DFT results

cubic TaFe$_5$ [#216] by DFT-r2SCAN => shortest Fe–Fe distance 2.38 angstrom, Ta–Fe nearest-neighbor distance 2.80 angstrom
KLiUS3 [Cmcm] by DFT-r2SCAN => Li–S nearest-neighbor distance 2.38 angstrom, U–S nearest-neighbor distance 2.72 angstrom, K–S nearest-neighbor distance 3.24 angstrom
tetragonal Sr$_2$Cu$_4$AlSi$_3$ [#115] by DFT-r2SCAN => Cu–Si nearest-neighbor distance 2.42 angstrom, Cu–Al nearest-neighbor distance 2.48 angstrom, Sr–Si nearest-neighbor distance 3.17 angstrom
triclinic C$_{14}$H$_{16}$Cl$_2$N$_2$O$_6$ [#2] by r²SCAN+rVV10 => H–N nearest-neighbor distance 1.02 angstrom, H–O nearest-neighbor distance 1.03 angstrom, C–H nearest-neighbor distance 1.09 angstrom, C–O nearest-neighbor distance 1.22 angstrom, shortest C–C distance 1.36 angstrom, C–Cl nearest-neighbor distance 1.72 angstrom
tetragonal YCoB$_4$ [#139] by DFT-r2SCAN => shortest B–B distance 1.69 angstrom, Co–B nearest-neighbor distance 2.07 angstrom, Y–B nearest-neighbor distance 2.72 angstrom
tetragonal In$_5$Sn$_4$Bi [#123] by DFT-r2SCAN => In–Sn nearest-neighbor distance 3.28 angstrom, In–Bi nearest-neighbor distance 3.42 angstrom
rhombohedral Mg$_2$Zr$_2$Pt$_3$ [#160] by DFT-r2SCAN => Zr–Pt nearest-neighbor distance 2.71 angstrom, Mg–Pt nearest-neighbor distance 2.75 angstrom
hexagonal CaNi$_3$Ge$_2$ [#194] by DFT-r2SCAN => Ni–Ge nearest-neighbor distance 2.32 angstrom, shortest Ni–Ni distance 2.52 angstrom, Ca–Ge nearest-neighbor distance 3.06 angstrom
rhombohedral SrSnTe$_2$ [#166] by r²SCAN+rVV10 => Sn–Te nearest-neighbor distance 3.22 angstrom, Sr–Te nearest-neighbor distance 3.32 angstrom
Ra2MgRuO6 [Fm-3m] by DFT-r2SCAN => Ru–O nearest-neighbor distance 1.94 angstrom, Mg–O nearest-neighbor distance 2.15 angstrom, Ra–O nearest-neighbor distance 2.89 angstrom
C22H12S2 [P21] by r²SCAN+rVV10 => C–H nearest-neighbor distance 1.08 angstrom, shortest C–C distance 1.37 angstrom, C–S nearest-neighbor distance 1.73 angstrom
tetragonal SrTiN$_2$ [#129] by DFT-r2SCAN => Ti–N nearest-neighbor distance 1.82 angstrom, Sr–N nearest-neighbor distance 2.61 angstrom
monoclinic Rb$_3$SiS$_3$ [#12] by r²SCAN+rVV10 => Si–S nearest-neighbor distance 2.15 angstrom, Rb–S nearest-neighbor distance 3.26 angstrom
Ca3SeF3 [R-3] by DFT-r2SCAN => Ca–F nearest-neighbor distance 2.33 angstrom, Ca–Se nearest-neighbor distance 2.90 angstrom
tetragonal Sc$_3$Co$_2$Ag [#123] by DFT-r2SCAN => Sc–Co nearest-neighbor distance 2.69 angstrom, Sc–Ag nearest-neighbor distance 2.99 angstrom
triclinic C$_{14}$H$_{22}$Cl$_4$N$_2$NiO$_{10}$ [#2] by r²SCAN+rVV10 => H–O nearest-neighbor distance 0.97 angstrom, H–C nearest-neighbor distance 1.09 angstrom, C–O nearest-neighbor distance 1.24 angstrom, N–C nearest-neighbor distance 1.32 angstrom, shortest C–C distance 1.39 angstrom, C–Cl nearest-neighbor distance 1.72 angstrom
orthorhombic Rb$_2$NaTlAs$_2$ [#72] by r²SCAN+rVV10 => Tl–As nearest-neighbor distance 2.80 angstrom, Na–As nearest-neighbor distance 3.01 angstrom, Rb–As nearest-neighbor distance 3.52 angstrom
monoclinic FeRhSe$_4$ [#14] by DFT-r2SCAN => shortest Se–Se distance 2.50 angstrom, Fe–Se nearest-neighbor distance 2.51 angstrom, Rh–Se nearest-neighbor distance 2.51 angstrom
PdGaSi [F-43m] by DFT-r2SCAN => Pd–Ga nearest-neighbor distance 2.53 angstrom, Pd–Si nearest-neighbor distance 2.53 angstrom
tetragonal ordered Rb$_{0.5}$Na$_{0.5}$InBr$_4$ [#119] by r²SCAN+rVV10 => In–Br nearest-neighbor distance 2.51 angstrom, Na–Br nearest-neighbor distance 3.24 angstrom, Rb–Br nearest-neighbor distance 3.34 angstrom
orthorhombic ordered Rb$_2$AuSb$_{0.5}$P$_{0.5}$ [#38] by r²SCAN+rVV10 => Au–P nearest-neighbor distance 2.39 angstrom, Au–Sb nearest-neighbor distance 2.66 angstrom, shortest Rb–Rb distance 3.46 angstrom, Rb–P nearest-neighbor distance 3.53 angstrom
monoclinic RbC$_2$O$_2$ [#12] by DFT-r2SCAN => C–O nearest-neighbor distance 1.25 angstrom, Rb–O nearest-neighbor distance 2.85 angstrom
monoclinic Rb$_2$LaNdS$_4$ [#10] by r²SCAN+rVV10 => Nd–S nearest-neighbor distance 2.87 angstrom, La–S nearest-neighbor distance 2.90 angstrom, Rb–S nearest-neighbor distance 3.33 angstrom
hexagonal Hf$_6$PdTe$_2$ [#189] by DFT-r2SCAN => Hf–Pd nearest-neighbor distance 2.66 angstrom, Hf–Te nearest-neighbor distance 2.94 angstrom